Calculated properties

Crystal  Space group  System  Theory  Remark  Refractive index  Δn  measured
rock-salt potassium iodide  -  -  PBE0  of the electrons alone, at long wavelengths  1.63  0.000  refractive index 1.6731 (at 546 nm, 293 K)
cubic strontium titanate  -  at the r2SCAN+rVV10 geometry  r2SCAN  of the electrons alone, at long wavelengths  2.37  0.000  refractive index 2.409 (single crystal, at 589 nm, Verneuil boule); SrTiO3 (phase not stated): size of the birefringence 0.0024 (single crystal, fully 18O-substituted, approximate low-temperature maximum, under 1.40 kV/cm along [110], rotating analyzer)
calcium metaniobate  Pbcn  -  RPBE  of the electrons alone, at long wavelengths  2.13  0.160  refractive index 2.08 (fersmite, at 589 nm, middle principal value, natural mineral, about 6 wt% rare-earth oxides and 2 wt% TiO2)
potassium trimolybdate  C2/c  -  PBE  of the electrons alone, at long wavelengths  1.76  0.102  -
CdCl2-type CoCl2  R-3m  on the r2SCAN+U+rVV10 structure  r2SCAN+U+rVV10 with independent particles and HSE06's gap, at 589 nm  -  1.92  0.0710  refractive index 1.51 (at 630 nm)
CdCl2-type nickel chloride  -  structure optimized with r2SCAN+rVV10+U  r2SCAN+U+rVV10 with independent particles and G0W0's gap, at 589 nm  -  1.96  0.0761  -
zinc-blende InSb  F-43m  -  HSEsol  of the electrons alone, at long wavelengths  3.74  0.000  refractive index 3.96 (below the gap)
alpha-lithium orthoborate  -  -  r2SCAN0  of the electrons alone, at long wavelengths  1.56  0.0619  -